r²SCAN run on copper iron selenide [P-42m], at 300 K finished: 100 × F_cubic/F_harmonic at classical thermal displacements = 23, four-phonon share of heat-carrying phonon scattering in per cent = 16, percentage of lattice thermal conductivity from wave-like tunnelling = 3
r²SCAN run on M'-fergusonite europium orthotantalate, at 300 K finished: frequency at 50% cumulative lattice thermal conductivity = 62 cm-1, frequency at 90% cumulative lattice thermal conductivity = 250 cm-1
r²SCAN run on BaBe2(BO3)2 [Fddd] finished: position of the strongest Raman peak = 1031 cm-1, Raman peak area percent (strongest line) = 19, Raman efficiency (strongest line) = 9.8 ×10⁻⁹ per cm per sr, total Raman scattering efficiency S = 51 ×10⁻⁹ per cm per sr, average electronic contribution to the dielectric constant = 2.83
r²SCAN run on Ba2CaB6O12 [R-3], at 300 K finished: phonon frequency at 50% of cumulative κ_lat (grain size 100 nm) = 61 cm-1, phonon frequency at 90% of cumulative κ_lat (grain size 100 nm) = 150 cm-1
r²SCAN run on YAgO2 [R-3m] finished: dNN(Ag–O) = 2.06 Å, dNN(Y–O) = 2.28 Å
r²SCAN run on BaCaSi [Pnma], at 300 K finished: phonon frequency at 50% of cumulative κ_lat (grain size 100 nm) = 42 cm-1, phonon frequency at 90% of cumulative κ_lat (grain size 100 nm) = 159 cm-1
r²SCAN run on NbN [I41md] finished: position of the strongest Raman peak = 529 cm-1, Raman peak area percent (strongest line) = 57, Raman efficiency (strongest line) = 4800 ×10⁻⁹ per cm per sr, total Raman scattering efficiency S = 8400 ×10⁻⁹ per cm per sr, average electronic contribution to the dielectric constant = 22.20
HSE06 + spin-orbit coupling run on KH4F5 [I4_1/a], conduction electrons finished: thermoelectric power (TEP) at 600 K with doping of 1e+18 per cubic centimetre = -524 uV/K, thermoelectric power (TEP) at 600 K with doping of 1e+19 per cubic centimetre = -328 uV/K, thermoelectric power (TEP) at 600 K with doping of 1e+20 per cubic centimetre = -147 uV/K
HSE06 + spin-orbit coupling run on Rb2SiS3 [C2/m], holes finished: thermoelectric power (TEP) at 900 K with doping of 1e+18 per cubic centimetre = 800 uV/K, thermoelectric power (TEP) at 900 K with doping of 1e+19 per cubic centimetre = 601 uV/K, thermoelectric power (TEP) at 900 K with doping of 1e+20 per cubic centimetre = 403 uV/K, thermoelectric power (TEP) at 900 K with doping of 1e+21 per cubic centimetre = 208 uV/K
r²SCAN run on NiAsSe [P213] finished: Drude plasma frequency = 3.6 eV, root-mean-square Fermi velocity = 0.40 ×10⁶ m/s, logarithmic average phonon frequency ω_log = 19 meV, Allen–Dynes root-mean-square phonon frequency ω2 = 22 meV, product λ⟨ω²⟩ of electron-phonon coupling strength and mean-square phonon energy = 120 meV², phonon energy ħω where cumulative λ(ω) reaches λ/2 = 19 meV
r2SCAN + spin-orbit coupling run on Hf2N2S [Immm], conduction electrons finished: thermoelectric power (TEP) at 900 K with doping of 1e+18 per cubic centimetre = -717 uV/K, thermoelectric power (TEP) at 900 K with doping of 1e+19 per cubic centimetre = -519 uV/K, thermoelectric power (TEP) at 900 K with doping of 1e+20 per cubic centimetre = -327 uV/K, thermoelectric power (TEP) at 900 K with doping of 1e+21 per cubic centimetre = -165 uV/K
r2SCAN + spin-orbit coupling run on pyrite-type magnesium ditelluride [Pa-3] finished: intrinsic thermopower at 900 K with a scattering rate proportional to the density of states = -226 uV/K